Simulation summary

Ag8Sn3 (space group C2/m), (100) surface, 13.6 Å film by r²SCAN => mean nearest-neighbor separation 2.879 Å, height difference between the highest and lowest nuclei in the film 12.53 Å, minimum interatomic distance 2.779 Å
Zr2ZnN (zirconium zinc nitride) (space group Cmcm, no. 63), (100) facet, 8.1-Å-thick slab by r²SCAN => mean nearest-neighbor separation 2.282 Å, height difference between the highest and lowest nuclei in the film 6.668 Å, minimum interatomic distance 2.085 Å
intermetallic FeCo2Pt(100) slab (space group I-4m2, no. 119), 3.6-Å-thick slab by r²SCAN => mean nearest-neighbor separation 2.480 Å, height difference between the highest and lowest nuclei in the film 1.948 Å, minimum interatomic distance 2.465 Å
Lu2O3 (lutetium oxide) (space group R-3c, no. 167), (0001) facet, 4.9-Å-thick slab by HSE => mean nearest-neighbor separation 2.060 Å, height difference between the highest and lowest nuclei in the film 3.683 Å, minimum interatomic distance 2.020 Å
intermetallic MgPdGa(10-10) slab (space group P-62m, no. 189), 14.9-Å-thick slab by r²SCAN => mean nearest-neighbor separation 2.636 Å, height difference between the highest and lowest nuclei in the film 12.91 Å, minimum interatomic distance 2.540 Å
RuCo3Ni3 (space group R3m), (11-20) surface, 5.0 Å film by GGA-PBEsol => mean nearest-neighbor separation 2.357 Å, height difference between the highest and lowest nuclei in the film 3.713 Å, minimum interatomic distance 2.331 Å
ZnInPS(11-20) slab (space group R3m, no. 160), 12.0-Å-thick slab by HSE => mean nearest-neighbor separation 2.391 Å, height difference between the highest and lowest nuclei in the film 10.88 Å, minimum interatomic distance 2.337 Å
intermetallic Fe2CuAl3, (110) surface slab, about 8 Å thick, with gold in place of the outermost copper by GGA-PBEsol => mean nearest-neighbor separation 2.455 Å, thickness t measured between outermost atomic centres 6.800 Å, minimum distance d_min from a substitution site to any atom in the rest of the slab 2.577 Å